Computed values

Fe2Ni3Ir5 (space group C2/m) by r2SCAN => maximum spin moment within an atomic sphere 3.19 μ_B
Ca6Pd2O (space group P21/c) by r2SCAN => shortest Ca–O bond length 2.39 Å, shortest Ca–Pd bond length 2.88 Å